Simulation summary

crystal, space group, theory, result
TiIn2MnO6, "R3, #146", r2SCAN+U, K/G 2.63; longitudinal elastic wave velocity (v_l) 6.47 km/s; transverse sound velocity 3.25 km/s; average elastic wave velocity v_m 3.65 km/s; T_Debye 477 K; minimum lattice thermal conductivity κ_min 1.4 W/m·K
Ru2Sc3Y, "P4/mmm, #123", r2SCAN meta-GGA, imaginary dielectric function ε_2 (interband only) at 0.5 eV 71; imaginary dielectric function ε_2 (interband only) at 0.75 eV 40; imaginary dielectric function ε_2 (interband only) at 1 eV 27; imaginary dielectric function ε_2 (interband only) at 1.25 eV 26; imaginary dielectric function ε_2 (interband only) at 1.5 eV 21; imaginary dielectric function ε_2 (interband only) at 2 eV 13
C10H20Cl2CuN4O10, "P-1, #2", r2SCAN+rVV10, 44 component of the elastic stiffness tensor in Voigt notation 10.9 GPa; 55 component of the elastic stiffness tensor in Voigt notation 9.5 GPa; 66 component of the elastic stiffness tensor in Voigt notation 5.1 GPa; 14 component of the elastic stiffness tensor in Voigt notation -2.1 GPa; 15 component of the elastic stiffness tensor in Voigt notation -2.6 GPa; 16 component of the elastic stiffness tensor in Voigt notation 0.3 GPa
Na3P11, "Pbcn, #60", r2SCAN meta-GGA, d_NN(P–P) 2.17 Å; d_NN(Na–P) 2.92 Å
Sn4La3Sr2, "P2_1/c, #14", r2SCAN meta-GGA, DOS at the Fermi level 0.34 per eV per atom
Tl2Sn3Se6, C2/m, r2SCAN+rVV10, Re(ε) at 633 nm 9.1; imaginary permittivity ε″ at 633 nm 7.2
Cs2CrP3O10, P21/c, r2SCAN+U, electron effective mass along c 20 m0; electron effective mass along [010] 49 m0
IrRhLaO6, "P-31c, #163", r2SCAN meta-GGA, conduction-band effective mass 8.20 m0
BiPmRb2S4, "P2/m, #10", r2SCAN+rVV10, electric field gradient V_zz at Bi 3.57 ×10²¹ V/m²; asymmetry parameter η of the Bi EFG tensor 0.30; Bi NQCC (absolute value) 36.5 MHz; highest zero-field quadrupole resonance frequency of the Bi nuclei 6.03 MHz
Cu3PtU2Si4, "P-4m2, #115", r2SCAN meta-GGA, U 6d PDOS at E_F (states/eV/U atom) 0.31; U 5f PDOS at E_F (states/eV/U atom) 1.09; Pt 5d PDOS at E_F (states/eV/Pt atom) 0.12; Cu 3d PDOS at E_F (states/eV/Cu atom) 0.049; Si 3p PDOS at E_F (states/eV/Si atom) 0.13
CaSr3Cl4F4, "P4mm, #99", r2SCAN meta-GGA, valence-band separation E_v1 − E_v2 0.00 eV
Ag2CaSiS4, "I222, #23", r2SCAN meta-GGA, conduction-band effective mass 0.31 m0